Simulation summary

MnVO4 (Cmmm), (100) surface, 12.6 Å film by DFT (PBEsol) -> surface energy γ 0.76 J m⁻²
RuNi (R-3m, #166), (11-20) slab, d_slab = 5.2 Å by DFT (r2SCAN) -> surface energy γ 2.77 J m⁻²
BeZnO2 (P3m1, #156), (11-20) slab, d_slab = 5.9 Å by rSCAN (remark: doubtful: it includes the strain energy of another functional's geometry) -> surface energy γ 0.69 J m⁻²
Cd3SeTe2 (P3m1), (11-20) surface, 9.2 Å film by MACE-MPA-0 (machine-learned potential) -> surface energy γ 0.17 J m⁻²
GaAs, (110) slab, d_slab = 12.2 Å by revPBE+D3 (remark: doubtful: it includes the strain energy of another functional's geometry) -> surface energy γ 0.84 J m⁻² [observed: surface energy 0.86 J/m² (zinc-blende, (110) face)]
Pt2Si3 (P6_3/mmc, #194), (0001) slab, d_slab = 6.1 Å by rSCAN (remark: doubtful: it includes the strain energy of another functional's geometry) -> surface energy γ 1.25 J m⁻²
MnP-type RhGe, (001) slab, d_slab = 13.0 Å by DFT-LDA (remark: doubtful: it includes the strain energy of another functional's geometry) -> surface energy γ 1.91 J m⁻²
Mo (Im-3m), (110) surface, 20.1 Å film by MEAM (force field) -> surface energy γ 2.84 J m⁻² [observed: Mo (Im-3m): mean surface energy 1.96 J/m² (solid-vapor, at the melting point)]
MgZnO2 (Pmn2_1, #31), (100) slab, d_slab = 9.8 Å by DFT (PBEsol) -> surface energy γ 1.25 J m⁻²
InGaBi2 (P-4m2), (001) surface, 14.4 Å film by WC (remark: doubtful: it includes the strain energy of another functional's geometry) -> surface energy γ 0.33 J m⁻²
WMo (Cmmm, #65), (010) slab, d_slab = 11.2 Å by DFT (PBEsol) (remark: doubtful: it includes the strain energy of another functional's geometry) -> surface energy γ 3.47 J m⁻²
B27 TiSi, (100) slab, d_slab = 6.5 Å by DFT (PBEsol) -> surface energy γ 2.56 J m⁻²
Cu, (110) slab, d_slab = 6.3 Å by EAM (force field) -> surface energy γ 1.41 J m⁻² [observed: Cu (Fm-3m): mean surface energy 1.72 J/m² (solid at melting point)]
ScInN2 (C2/m), (100) surface, 6.9 Å film by MACE-MPA-0 (machine-learned potential) -> surface energy γ 0.85 J m⁻²
ZrTiSi2 (Pmn2_1, #31), (100) slab, d_slab = 5.5 Å by PET-MAD-S 1.6 (machine-learned potential) -> surface energy γ 1.97 J m⁻²
Mg3Ru2 (P4_132, #213), (001) slab, d_slab = 5.2 Å by MACE-MPA-0 (machine-learned potential) -> surface energy γ 1.40 J m⁻²
TaWN2 (Cm, #8), (010) slab, d_slab = 4.5 Å by DFT (PBEsol) -> surface energy γ 1.63 J m⁻²
rock salt LaSe, (001) slab, d_slab = 12.2 Å by DFT (PBE) -> surface energy γ 0.47 J m⁻²
TaW2Mo2 (C2/m, #12), (100) slab, d_slab = 19.4 Å by PET-OMat-S (machine-learned potential) -> surface energy γ 3.42 J m⁻²
TaNbC2 (C2/m, #12), (100) slab, d_slab = 17.8 Å by DFT (PBEsol) -> surface energy γ 1.75 J m⁻²
Al2Cu (P-3m1, #164), (10-10) slab, d_slab = 9.8 Å by DFT (PBE) (remark: doubtful: it includes the strain energy of another functional's geometry) -> surface energy γ 1.09 J m⁻²
orthorhombic NiGe (Pnma), (010) surface, 7.0 Å film by revPBE (remark: doubtful: it includes the strain energy of another functional's geometry) -> surface energy γ 1.29 J m⁻²
Li4NH (I4_1/a, #88), (001) slab, d_slab = 4.9 Å by DFT (PBEsol) -> surface energy γ 0.84 J m⁻²
hexagonal Gd2O3 (P-3m1, #164), (0001) slab, d_slab = 5.8 Å by DFT-LDA -> surface energy γ 1.05 J m⁻²